Compound & Case & Functional & Remark & Mean energy of the second-lowest minority-spin Zr d level in the conduction band above the valence band edge [eV] & Lower edge of the second-lowest minority-spin Zr d band in the conduction band relative to the VBM [eV] & Highest energy of the second-lowest minority-spin zirconium d level in the conduction band above the valence-band top [eV] & Occupation of the second-lowest minority-spin Zr d level in the CB [%] & Zr share of the second-lowest minority-spin Zr d level in the conduction band [%] \\
\hline
GaAs (F-43m) with Zr on 6.25% of the Ga sites (1.4×10²¹ cm⁻³) & periodic array of neutral dopants, at the undoped r2SCAN lattice, no spin-orbit coupling & HSE06 on r2SCAN geometries & not checked against measurements & 2.68 & 2.53 & 2.82 & 0.0 & 44 \\